[r2SCAN+rVV10] Fe2ZnAl [No. 119]: density of states within about 0.4 eV of the Fermi energy = 0.511 states/eV per atom, spin polarization around the Fermi energy = -46.55 %, maximum site-projected spin moment = 2.667 μ_B